{"formula": "Y3Pd2Mg7", "sg": "R-3m", "xc": "DFT-PBEsol", "mean atomic volume [Å3/atom]": 22.5}
{"formula": "Ba₂CrNbO₆", "sg": "Fm3̄m", "case": "uniaxial strain ε = +1.6% along [111]", "xc": "DD-r2SCANH", "remark": "not the ground state", "maximum atom-resolved spin moment [Bohr magnetons]": 2.821}
{"formula": "Ag₄In₃", "sg": "I4/mmm", "case": "under 10 GPa", "xc": "MACE-MPA-0 (machine-learned potential)", "mean atomic volume [Å3/atom]": 18.4}
{"formula": "Sc₄IrCu₃", "sg": "P4/mmm", "xc": "vdW-DF2", "mean atomic volume [Å3/atom]": 18.2}
{"formula": "PbTi2SnO6", "sg": "Amm2", "xc": "PBEsol+U", "theoretical smallest direct gap [eV]": 1.904}
{"formula": "Cu4Zn2SiGeSe6Te2", "sg": "Pm", "case": "+5.4% shear strain between [010] and [100]", "xc": "B1WC", "theoretical band-gap energy [eV]": 0.84}
{"formula": "Tl₃PoF", "sg": "Pm3̄m", "xc": "DFT-PBEsol", "longitudinal wave speed cL in a polycrystal [km/s]": 2.288, "polycrystalline transverse sound velocity [km/s]": 1.179, "Debye temperature from elastic constants [K]": 128.7}
{"formula": "AuNiS₂", "sg": "P2/c", "xc": "DFT-PBEsol", "softest optical mode frequency at q = 0 (negative if unstable) [1/cm]": 47.52}
{"formula": "Sc₆C", "sg": "P3̄1m", "xc": "HISS", "theoretical band-gap energy [eV]": 0.00}
{"formula": "BAlPSb", "sg": "Pmm2", "xc": "PET-OMat-S (machine-learned potential)", "mean atomic volume [Å3/atom]": 19.3}
{"formula": "CoAg₃Al₃", "sg": "R3m", "xc": "PET-OMat-S (machine-learned potential)", "Hill-averaged shear modulus GH [GPa]": 32.39, "VRH Young's modulus [GPa]": 87.35, "c11 [GPa]": 140.7, "c12 [GPa]": 75.94, "c13 [GPa]": 63.88, "c33 [GPa]": 177.5}
{"formula": "Cs₂ThI₆", "sg": "Fm3̄m", "xc": "DFT-r2SCAN", "Hill-averaged Poisson ratio": 0.278, "longitudinal wave speed cL in a polycrystal [km/s]": 1.843, "polycrystalline transverse sound velocity [km/s]": 1.021, "Debye temperature from elastic constants [K]": 91.86}